DFT results

With LAK, we obtain for Ni substituting for Li in LiNbO2 (space group P63/mmc) (1 in 8) a total magnetization of the cell of 1 μ_B and a largest on-site spin moment of 1.197 μ_B.

With r2SCAN+SOC, we obtain for the neutral V_S defect in a sheet of In2S2Se (35-atom supercell) (remark: doubtful) a workfunction of 5.17 eV.

With DFT (LDA), we obtain for YNi4GaAl2 intermetallic (space group R-3m, #166) a density of electronic states g(E) within roughly 0.2 eV on either side of the Fermi level of 0.436 states/eV per atom.

Calculations on Cu substituting for Ir (4-fold site) in Mg2TiIr5B2 (space group P4/mbm) (1 in 20) with DFT (r2SCAN) yield a density of electronic states g(E) within roughly 0.4 eV on either side of the Fermi level of 0.217 states/eV per atom.

With AM05, we obtain for the neutral V_N defect (next to 1 Al and 3 Ga) in GaAl3N3As (space group P3m1, #156) (32-atom supercell) a density of electronic states g(E) within roughly 0.4 eV on either side of the Fermi level of 0.147 states/eV per atom.

With DFT-PBEsol, we obtain for ordered Sn0.2Ge0.2Si0.6 (space group R-3m, #166) (remark: doubtful: it relaxed to a cell whose proportions differ from the given one's by over 8%) a density of electronic states g(E) within roughly 0.4 eV on either side of the Fermi level of 0.091 states/eV per atom.

With r2SCAN+D3(BJ)+SOC, we obtain for the S_C defect (site 2 of 2) in Hf8C3N2 (space group C2/m, #12) (1 out of 6) a density of electronic states g(E) within roughly 0.4 eV on either side of the Fermi level of 0.426 states/eV per atom.

With DFT-PBEsol, we obtain for the neutral O_i defect in MnPt3O6 (manganese platinum oxide) (space group Cmmm, #65) (30-atom supercell, elemental reference states) (remark: not the ground state) a formation enthalpy of 2.25 eV.

With PET-OMat-S (machine-learned potential), we obtain for Co2PtNi8 intermetallic (space group C2/m, #12) a volume of 11.3 Å3/atom.

With DFT (r2SCAN), we obtain for alpha-GaBr2 (space group Pnna, #52) a unit cell dimension a of 7.635 Å, a b of 10.04 Å, a unit cell dimension c of 10.19 Å, a crystal density of 3.902 g/cm^3, an average nearest-neighbor distance of 2.466 Å and a closest atom–atom distance of 2.342 Å. As measured, GaBr2 (phase not stated) has a density of 3.46 g/cm³.

Calculations on the (110) surface plane of Bi2Ti2O7 (bismuth titanium oxide) (space group C2/m, #12) (slab thickness = 16.7 Å) with optB86b-vdW yield an ionization energy of 6.30 eV.

With DFT-PBEsol, we obtain for the Ge_Al defect in BeLa3AlS7 (beryllium lanthanum aluminum sulfide) (space group P63, #173) (1 out of 4) a total magnetization of the cell of 0.989 μ_B and a largest on-site spin moment of 0.195 μ_B.

Calculations on Ta3Cr (space group P4/mmm) with LDA (VWN) yield a density of electronic states g(E) within roughly 0.4 eV on either side of the Fermi level of 1.152 states/eV per atom.

With DFT-PBEsol, we obtain for the (110) surface plane of CaMgY2 intermetallic (space group P4/mmm, #123) (slab thickness = 10.6 Å) a surface formation energy of 0.88 J m-2.

With DFT-PBEsol, we obtain for the (10-10) surface plane of α2-Ti3Al (slab thickness = 14.8 Å) a workfunction of 3.44 eV.

Calculations on the Ag_Rh defect in C15 LaRh2 (space group Fd-3m, #227) (1 out of 16) with DFT (r2SCAN) yield a substitution energy of 0.84 eV.

Calculations on the neutral V_Hf defect (14-fold site) in Hf4FeZn3 intermetallic (space group P4/mmm, #123) (32-atom supercell) with DFT (r2SCAN) (remark: doubtful) yield a total magnetization of the cell of 2.461 μ_B.

With r2SCAN+rVV10, we obtain for the neutral V_Ni defect in MgPt2Ni intermetallic (space group P4/mmm, #123) (32-atom supercell, elemental reference states) (remark: doubtful: it includes the strain energy of another functional's geometry) a formation enthalpy of 1.20 eV.

With r2SCAN+rVV10, we obtain for the (10-10) surface plane of IrNi intermetallic (space group R-3m, #166) (slab thickness = 5.3 Å) a calculated Eg of 0.00 eV.

Calculations on the (100) surface of CeOsSi3 (space group I4mm) (8.3 Å film) with r2SCAN+rVV10 yield a calculated Eg of 0.00 eV.

With hybrid DFT (HSE06), we obtain for the W_Ta defect in D022 TaAl3 (1 out of 9) (remark: doubtful: it includes the strain energy of another functional's geometry) a substitution energy of 0.95 eV.

Calculations on SrPd2Al intermetallic (space group P63/mmc, #194) with PET-OMAD-S (machine-learned potential) (remark: without LO-TO splitting) yield a highest Γ-point phonon frequency of 297 cm-1.

Calculations on the (110) surface plane of AuNiSb (gold nickel antimonide) (space group F-43m, #216) (slab thickness = 10.6 Å) with DFT (r2SCAN) (remark: doubtful) yield a density of electronic states g(E) within roughly 0.2 eV on either side of the Fermi level of 0.607 states/eV per atom.

With hybrid DFT (HSE06), we obtain for the neutral V_O defect (3-fold site) in YWO4 (yttrium tungsten oxide) (space group Cmmm, #65) (24-atom supercell) a density of electronic states g(E) within roughly 0.4 eV on either side of the Fermi level of 0.106 states/eV per atom.